Simulation summary

Formula; Space group; Case; Functional; Remark; Result
SiHOC(CH3)(CHC(CH3)(O)) on Rh(100); -; -; rev-vdW-DF2; some starts fell apart, so it may be short-lived; "net charge of the adsorbed species by Bader analysis 0.07 e; change in work function due to adsorption of one adsorbate per 1.16 nm² -0.58 eV; harmonic ν_max of the adsorbate 3036 cm^-1"
AlN; -; Sc_Al–Si_Al complex, charge +1, atom: Sc with 4 N at 2.03 to 2.09 Å, part of the defect; PBEsol ΔSCF on r²SCAN geometries; such values missed their lab check, which had only other elements; Sc 2p core-level binding energy shift relative to substitutional Sc on the Al site in charge state 0 0.62 eV
the product complex of the gas-phase ligand exchange TiHF3 + SiH4 → TiH2F2 + SiH3F; -; singlet; r²SCAN-D4//ωB97X-D3(BJ); not checked against measurements; ΔH(298 K) relative to separated reactants 72.3 kJ/mol
β-Si3N4 (0001) facet functionalized with NH2 at 6.0/nm² and NH at 6.0/nm²; -; "Si atom (in H8NSi3; bonded to 2 H and N, and to N of the surface) of the adsorbed product of the step N-H* + SiH3(NSi2H6) → N-SiH2(NSi2H6)* + H2, θ = 0.67 nm⁻²"; HSE06 ΔSCF on r²SCAN+rVV10 geometries; "its lab check passed, but had no case like this; the product may have lower forms"; "binding energy Eb of the silicon 2p3/2 level with respect to the vacuum level of the surface without adsorbates (calibrated to one measured line) 105.39 eV; silicon 2p3/2 core-electron binding energy shift (ΔCEBE) from the same level in the substrate 0.72 eV"
Ir(C2H4)2(acac) adsorbed on Ir(100); -; acac: acetylacetonate; rev-vdW-DF2; -; "C-H bond length of the adsorbed species 1.17 Å; d_max(Ir-O) within the adsorbate 2.21 Å; d_max(C-O) within the adsorbate 1.43 Å"
cubic Y2O3; Ia-3; F on O's site next to Zr on Y's site, charge +1, spin 1/2, on the Y site with 6 O at a mean 2.28 Å, about C1 symmetry, nucleus: Zr with 5 O at 2.06 to 2.25 Å, part of the defect and with the most spin; DD-PBE0 on HSE06 geometries; "hardly checked against measurements for such a metal; the orbital term is left out, and may be large; the isotropic part lacks core polarization"; axial hyperfine parameter b of ⁹¹Zr (defined by A∥ = a + 2b) -8.10 MHz
As-vacancy defect close to the HfO2-on-InAs(001) interface (InAs termination: In); -; 8.1 Å deep in InAs, measured from interface 1 (upper cation-terminated (001) face of InAs against HfO2), 4 In neighbours; HSE06; "one site in one model; includes a wider rearrangement of the stack; not converged with the cell's size; this method missed its lab check"; U_eff (q = -2) -0.18 eV
the reaction N2* → 2 N* on Al-terminated NiAl(100); -; -; r²SCAN+rVV10//rev-vdW-DF2; the same calculation in rev-vdW-DF2 missed its lab check; "barrier height from the adsorbed reactant to the transition state 0.96 eV; transition-state energy relative to the gas-phase reactant -0.13 eV"
single Co atom adsorbed on the Cu(100) surface at 1/4 ML O coverage; -; -; r²SCAN+rVV10; the added element's arrangement is assumed; "adatom–O bond length (shortest) at the lowest-barrier diffusion transition state 1.85 Å; height h at the TS of the most favorable hop, above the top atom of the clean surface 0.89 Å; Bader charge in the transition state (TS) of the easiest hop 0.56 e; magnitude of the adatom's Hirshfeld spin moment at the transition state of the lowest-barrier hop 2.16 Bohr magnetons"
a-In–Ga–Zn–O with cation ratio In:Ga:Zn = 1:2:1; -; "O atom (bonded to 2 Ga and 1 Zn; 3.72 Å from the defect) at interstitial H (charge -1; as a hydroxyl; nearest metals Ga at 2.4 Å, Ga at 2.4 Å, In at 2.8 Å, Ga at 2.9 Å and Ga at 3.0 Å)"; r2SCAN; "not checked against measurements; a learned potential made the glass; it may ionize in a larger cell; metals trap two of the electrons, and in HSE06 such forms are almost never as stable as charge +1; includes a lasting rearrangement of the glass; without the cell's charged background, about 0.2 eV higher per unit of positive charge; with the core hole its sign may differ"; "O 1s binding energy shift in the initial-state approximation, relative to the O mean in the pristine film -0.11 eV; O 1s binding energy shift in the initial-state approximation, relative to the same atom without the defect 0.23 eV"
GaAs; F-43m; Ge on As's site at the As core of the Lomer edge dislocation, Burgers vector 1/2⟨110⟩, line along ⟨110⟩, glide plane (001), core structure: 5/7 ring, one defect per 16.0 Å of line; dielectric-dependent r²SCAN hybrid on r²SCAN geometries; "the same calculation in r2SCAN missed its lab check in Si; includes the potential of a charged line, which depends on the cell; the crystal between the cell's cores is strongly sheared"; Eb to the dislocation (q = -1, Eb > 0 attractive) 0.78 eV
zinc-blende SiGe; F-43m; vacancy of Ge next to a vacancy of Ge, an ordered alloy, net spin 1 μB at charge -1 and 0 μB at charge -2; r²SCAN + one-dimensional multiphonon theory with HSE06 coupling; "the same atoms are lower as another defect; from an extrapolated curve; such values missed their lab check badly, and real capture can be far faster"; σn (direct multiphonon, 300 K, q = -1) 4.9e-17 cm²
amorphous HfO2 on single-layer WSe2; -; "W atom (bonded to 1 H at 1.88 Å and 5 Se at 2.49 to 2.53 Å; bonded to the added H; 3.1 Å into the monolayer WSe2 from the other interface) at a Se vacancy with added 2 H (charge -1; spin moment 1 μB; 2.0 Å into the monolayer WSe2 from the interface) in a stack"; r²SCAN ΔSCF on HSE06+D3(BJ) geometries; "atoms' shifts narrowly missed their lab check; one small model of the interface; the mean of any spin-split line"; W 4f core-level shift relative to the same atom in the defect-free structure -0.60 eV
diamond (Fd-3m) with In on 1.56% of the C sites (2.8×10²¹ cm⁻³); -; periodic array of neutral dopants, at the undoped r2SCAN lattice, no spin-orbit coupling; r2SCAN; "not checked against measurements; the valence band edge is ill-defined"; "theoretical centroid of the majority-spin In p-derived in-gap level, measured from the valence band maximum 0.24 eV; theoretical lowest energy of the majority-spin In p-like state in the forbidden gap, measured from the valence-band maximum -0.05 eV; theoretical top of the majority-spin In p level in the gap above the valence band edge 0.65 eV; electron occupancy of the spin-up (majority) In p level in the gap 100 %; share on In of the majority-spin In p level in the gap 27 %"
N2H4 adsorbed on bare In0.5Ga0.5As(110); -; coverage 0.69 per nm², intact; rev-vdW-DF2//r²SCAN+rVV10; "the same calculation in r2SCAN+rVV10 missed its lab check; the alloy is an ordered stand-in"; adsorption energy E_ads (negative = exothermic) -1.21 eV
Ta4N5; I4/m; Pt on N's site, the lowest of the inequivalent sites; optB86b-vdW on r²SCAN geometries; not checked against measurements; heat of solution of platinum (references: bulk Pt, N2) 3.87 eV
(101)-oriented alpha-cristobalite SiO2 with a silanol number of 4.9 OH/nm2 (all single silanols); -; "reaction O-GaMe2* + tBuOH → O-GaMe(OtBu)* + CH4 (co-reactant's ligand exchange; following O-H* + GaMe3 → O-GaMe2* + CH4; the grafted Ga is bonded to one O and one OH of the surface), simulation box cross-sectional area: 1.63 nm2"; transition-state theory on HSE06-D3(BJ)//r²SCAN+rVV10 with a ωB97M-V cluster correction; r2SCAN+rVV10 missed its lab check on barriers; "base-10 logarithm of the forward reaction rate constant (s⁻¹) from the adsorbed complex at 100 °C -3.8; base-10 logarithm of the forward reaction rate constant (s⁻¹) from the adsorbed complex at 200 °C -0.3; base-10 logarithm of the forward reaction rate constant (s⁻¹) from the adsorbed complex at 300 °C 1.9; base-10 logarithm of the forward reaction rate constant (s⁻¹) from the adsorbed complex at 400 °C 3.5"
amorphous In-Ga-Zn oxide (In:Ga:Zn = 1:3:6); -; "Zn atom (bonded to 4 O; 3.80 Å from the defect) at interstitial H (charge -1; as a hydroxyl; nearest metals Zn at 2.2 Å, Zn at 2.4 Å, Ga at 2.4 Å, Zn at 2.7 Å and Zn at 2.8 Å)"; HSE06 on r²SCAN geometries; "such values missed their lab check; a learned potential made the glass; metals trap two of the electrons, and in HSE06 such forms are almost never as stable as charge +1; includes a lasting rearrangement of the glass"; QCC C_Q for Zn-67 27.3 MHz
4H-SiC; -; Au_i, 4H polytype, charge +2, spin 1/2, about Cs symmetry, nucleus: C with 3 Si at 1.83 to 1.84 Å and 1 Au at 2.10 Å, with the most spin; DD-PBE0 on HSE06 geometries; -; "isotropic HFCC for ¹³C 24.3 MHz; b(¹³C) (where A∥ = a + 2b) 31.7 MHz; local spin population from Voronoi analysis 0.331 electrons"
Ge interstitial in a-TiO2; -; net charge +2, Fermi energy at midgap, cell average over ground-state sites; DD-PBE0 on r²SCAN geometries; "not checked against measurements; a learned potential made the glass"; E_sol vs. isolated Ge atom -5.27 eV
amorphous InGaZnO4 with 6.9 OH per nm²; -; band of the umbrella of CH3 bonded to Ga (2 modes per cell) at the reacting site before the step O-GaMe2* + H2O → O-GaMe(OH)* + CH4 (earlier: GaMe3 binds at O-H and loses Me as CH4), 1.2 nm² cell; r²SCAN+rVV10; "not checked against measurements; one small patch, and a learned potential made the glass"; surface-normal component of the infrared intensity per cell 3.1 km/mol
amorphous Zr2Al2O7; -; reaction Zr-O + H2 → Zr-H + H-O of one molecule with one Zr-O bond, at one 2.21 Å bond picked as typical, with the attacked Zr bonded to 7 O, and the leaving O to 2 Al and 1 Zr at angles of 97° and 139° to the bond; transition-state theory on r²SCAN+rVV10; "not checked against measurements; a learned potential made the glass; includes the molecule's move from another atom, where it may react more easily; rough, as the saddle's unstable mode wasn't resolved; the attacked bond doesn't fully break; a higher saddle may lie on the way; no tunnelling or back reaction"; "log₁₀(k0/s⁻¹) at 25 °C, with the zero-point term absorbed into the prefactor k0 12.4; log₁₀(k0/s⁻¹) at 400 °C, with the zero-point term absorbed into the prefactor k0 12.4; log₁₀(k0/s⁻¹) at 900 °C, with the zero-point term absorbed into the prefactor k0 12.3"
surface reaction WO2Cl2* → WOCl2* + O* on silicon-terminated tetragonal WSi2(112) precovered with 4.8 CH3/nm²; -; slab area 1.24 × 10⁻¹⁴ cm² per cell; optB88-vdW//rev-vdW-DF2; "the same calculation in rev-vdW-DF2 missed its lab check on clean surfaces' barriers; the surface itself rearranges; the layer rearranges into a higher form than its reference, and a lower one may exist; the saddle has no imaginary mode on a rigid slab"; barrier height from the adsorbed reactant to the transition state 0.12 eV
a-InGaO (In:Ga = 2:1); -; "Ga atom (bonded to 4 O; 3.67 Å from the defect) at interstitial H (charge -1; as H on metal; nearest metals In at 1.7 Å, Ga at 2.6 Å, In at 2.8 Å, In at 3.0 Å and In at 3.4 Å)"; r2SCAN; "not checked against measurements; a learned potential made the glass; usually not the lowest form at this charge; includes a lasting rearrangement of the glass; without the cell's charged background, about 0.2 eV higher per unit of positive charge; with the core hole its sign may differ"; "Ga 1s binding energy shift in the initial-state approximation, relative to the Ga mean in the pristine film 0.41 eV; Ga 1s binding energy shift in the initial-state approximation, relative to the same atom without the defect 0.09 eV"
cubic Al3Sc; Pm-3m; Bi impurity, chemical-potential range limited by precipitation of the pure elements or by vacancies forming spontaneously, without other compounds as competing phases; RPBE on r²SCAN geometries; the same calculation in r2SCAN missed its lab check; "activation energy for Al-vacancy-mediated diffusion at equilibrium under Al-rich conditions, referenced to the most stable site 1.89 eV; activation energy for Al-vacancy-mediated diffusion at equilibrium under Sc-rich conditions, referenced to the most stable site 1.31 eV"
Si–Si cleavage through H3PO4-assisted water attack on SiF3-SiH3 (a molecular model of silicon) in aqueous solution; -; extra explicit waters: 3, etchant: 1 M, mechanism: associative; ωB97M-V/C-PCM//B3LYP-D4; this method missed its lab check; "G(reactant complex) − G(separated reactants) at 25 °C 20.2 kJ/mol; Gibbs free energy of the first transition state (Si-O bond formation and 2 H transfers) relative to the separated reactants at 25 °C 57.1 kJ/mol; relative Gibbs energy of the intermediate adduct (25 °C, separated reactants taken as zero) 27.6 kJ/mol; TS2 free energy relative to the sum of the isolated reactants (Si-Si breaking, transfer of 2 H, T = 25 °C) 130.7 kJ/mol; ΔG of the product complex vs. separated reactants (25 °C) -86.3 kJ/mol"
Al substituting for the C atom at a dangling-bond site (three Si back bonds) near the interface between SiO2 and the polar faces of 4H-SiC; -; distance from interface 2 0.9 Å, within 4H-SiC, (000-1) C-face in contact with SiO2; HSE06; "one site in one model; its depth differs with its charge"; "net magnetic moment (spin only) in charge state -2 0.00 Bohr magnetons; distance from the Al atom to its nearest bonded neighbor, Si, in the -2 charge state 2.349 Å; IAO charge of the Al atom, charge state -2 -0.29 e"
CdTe; -; Ba_Cd; HSE06; -; "minimum Ba–Te interatomic distance in charge state 0 3.17 Å; off-center displacement of Ba (charge state 0) 1.66 Å"
Si-O bond-breaking step in wet etching of SiO2 (modeled by the Si(OSiH3)F2-OSiH3 cluster) by liquid water; -; without additional explicit water molecules, etchant 1 mol L⁻¹, direct path (no adduct); DLPNO-CCSD(T)/CBS//B3LYP-D4 plus ωB97M-V/SMD solvation; this method missed its lab check; "activation free energy at 25 °C (largest rise from the reactants or any earlier minimum) 138.8 kJ/mol; lg(k/s⁻¹) per bond from Eyring theory in pure H2O at 25 °C -11.5"
a-InZnO (In:Zn = 1:5); -; O atom (neighbours Zn at 1.93 Å (which has 4 O), Zn at 2.04 Å (4 O), Zn at 2.07 Å (4 O), In at 2.18 Å (5 O)), no defects, quench #3, broadening = 1 eV, energy calibrated to expt. ZnO peak; r²SCAN with half a core hole; "such values missed their lab check; a learned potential made the glass"; "rising-edge energy at 0.25 Mb in the O K-edge absorption spectrum 531.30 eV; intensity-weighted mean energy of the O K-edge absorption (528–548 eV) 538.74 eV; 1st peak energy in O K-XANES (of 5 peaks) 533.3 eV; O K-edge absorption peak energy (2nd of 5 peaks) 537.7 eV; O K-edge absorption peak energy (3rd of 5 peaks) 540.8 eV; O K-edge XAS peak position (4th of 5 peaks) 542.9 eV"
beta-Ga2O3; C2/m; F on O's site next to Ti on Ga's site, charge +1, spin 1/2, on the O site with 3 Ga at a mean 1.91 Å and the Ga site with 6 O at a mean 2.00 Å, about C1 symmetry, nucleus: Ti with 5 O at 1.95 to 2.14 Å and 1 F at 2.14 Å, part of the defect and with the most spin; HSE06; "transition-metal guests' couplings missed their lab check; much of the isotropic part may be the PAW potential's error; the orbital term is left out, and may be large"; "principal titanium-47 hyperfine parameter closest to zero 24.7 MHz; ⁴⁷Ti principal hyperfine coupling constant (intermediate in magnitude) 30.7 MHz; principal value of A(⁴⁷Ti) with the largest magnitude 81.2 MHz; core contribution to A_iso(⁴⁷Ti) 61.6 MHz"
Si vacancy near the SiO2/Si(001) interface (model 3); -; in Si, 4.9 Å from interface 1, site coordinated by 4 Si, EF at the Si VBM, chemical potential referenced to Si; HISS; "one site in one model; a nearby site is lower; a lower state of another sort isn't counted; not checked against measurements"; E^f (q = -1) 5.07 eV